Calculated properties

| Compound | Space group | Method | Result |
|---|---|---|---|
| monoclinic K2AuOH | P21/m | r²SCAN | mean Bader charge (K) 0.82 e; mean Bader charge (Au) -0.79 e; mean Bader charge (O) -1.34 e; mean Bader charge (H) 0.50 e |
| LaMnO3 | Pnma | r2SCAN+U | mean Bader charge (La) 2.15 e; mean Bader charge (Mn) 1.79 e; mean Bader charge (O) -1.31 e |
| rhombohedral Ta6Mo | R-3m | r²SCAN | mean Bader charge (Ta) 0.11 e; mean Bader charge (Mo) -0.63 e |
| monoclinic Cu2NiGeS4 | C2 | r²SCAN | mean Bader charge (Cu) 0.56 e; mean Bader charge (Ni) 0.75 e; mean Bader charge (Ge) 1.34 e; mean Bader charge (S) -0.80 e |
| cubic EuPt4Ag | F-43m | r²SCAN | mean Bader charge (Eu) 1.50 e; mean Bader charge (Pt) -0.43 e; mean Bader charge (Ag) 0.23 e |
| tetragonal PuPd5Al2 | I4/mmm | r²SCAN | mean Bader charge (Pu) 1.42 e; mean Bader charge (Pd) -1.06 e; mean Bader charge (Al) 1.95 e |
| monoclinic CaMg11Zn | C2/m | r²SCAN | mean Bader charge (Ca) 1.32 e; mean Bader charge (Zn) -4.42 e |
| orthorhombic CeNpS3 | Pnma | r²SCAN | mean Bader charge (Ce) 1.87 e; mean Bader charge (Np) 1.89 e; mean Bader charge (S) -1.25 e |
| Nb2V3Pt | P63/mmc | r²SCAN | mean Bader charge (Nb) 0.76 e; mean Bader charge (V) 0.24 e; mean Bader charge (Pt) -2.24 e |
| rhombohedral Cs6UO6 | R-3 | r2SCAN+rVV10 | mean Bader charge (Cs) 0.79 e; mean Bader charge (U) 2.89 e; mean Bader charge (O) -1.27 e |
| tetragonal Li2CaPbF8 | I-4 | r²SCAN | mean Bader charge (Li) 0.92 e; mean Bader charge (Ca) 1.70 e; mean Bader charge (Pb) 2.54 e; mean Bader charge (F) -0.76 e |
| monoclinic BaSr5As4 | C2/m | r2SCAN+rVV10 | mean Bader charge (Ba) 1.23 e; mean Bader charge (Sr) 1.37 e; mean Bader charge (As) -2.02 e |
| K2LiNiCl6 | R-3m | r2SCAN+U | mean Bader charge (K) 0.89 e; mean Bader charge (Li) 0.91 e; mean Bader charge (Ni) 1.17 e; mean Bader charge (Cl) -0.64 e |
| trigonal Zr2Mn | P-3m1 | r²SCAN | mean Bader charge (Zr) 0.47 e; mean Bader charge (Mn) -0.94 e |
| CaMg2Ag2 | I4/mmm | r²SCAN | mean Bader charge (Ca) 1.42 e; mean Bader charge (Mg) 1.34 e; mean Bader charge (Ag) -2.05 e |
| tetragonal Hf2Ru5AlB2 | P4/mbm | r²SCAN | mean Bader charge (Hf) 1.74 e; mean Bader charge (Ru) -0.92 e; mean Bader charge (Al) 1.84 e; mean Bader charge (B) -0.35 e |